DFT results

indium(III) antimonide (space group P-6m2, no. 187), lattice parameters set to InBi values
functional: r2SCAN
remark: doubtful: the k-mesh, or the interpolation on it, may be too coarse
mean distance to the closest neighbouring atom: 3.401 Å

L12 AgCu3 (space group Pm-3m, no. 221)
functional: LDA
average DOS within approximately ±0.2 eV of the Fermi level: 0.339 states/eV per atom
Fermi velocity averaged over the Fermi surface: 8.788 10⁵ m/s

Ga4TeS3 (space group Pm), +3.38% shear strain between [100] and [010]
functional: HSE06+D3
electron effective mass: 0.23 m_e

PtCsFrH2 (space group P4/nmm, no. 129)
functional: PBEsol
calculated electronic band gap: 1.34 eV

manganese disulphide (space group P63mc, no. 186), UUDD spin arrangement
functional: LDA
magnetization M: 0.00 μ_B/atom

neptunium(III) bromide (space group P63/m, no. 176)
functional: r2SCAN-L
magnetization M: 1.00 μ_B/atom

CsSbN2 (space group Fd-3m)
functional: HSE06
remark: doubtful: two programs disagree under PBEsol
refractive index n (λ = 589 nm): 2.289
extinction coefficient at 589 nm: 0.057

Bi2Mg4O (space group I4/mmm, no. 139)
functional: SevenNet-0 (machine-learned potential)
atomic volume: 22.2 A^3/atom

Cu4Ag2Ni (space group R3m, no. 160)
functional: PBEsol
average DOS within approximately ±0.2 eV of the Fermi level: 0.453 states/eV per atom
largest local spin magnetic moment μ_spin: 0.000 μB

Al4V (space group I4/m, no. 87)
functional: PET-OMat-S (machine-learned potential)
enthalpy of formation: -0.16 eV atom⁻¹

MoTi2SiGe5 (space group C2, no. 5)
functional: PET-OMAD-S (machine-learned potential)
enthalpy of formation: -0.45 eV atom⁻¹

YNa2KCl6 (space group R3, no. 146)
functional: MACE-MPA-0 (machine-learned potential)
Voigt–Reuss–Hill shear modulus: 6.98 GPa
VRH Young's modulus: 18.36 GPa
elastic stiffness coefficient c11: 26.60 GPa
elastic stiffness coefficient c12: 13.00 GPa
elastic stiffness coefficient c13: 11.39 GPa
elastic stiffness coefficient c33: 24.16 GPa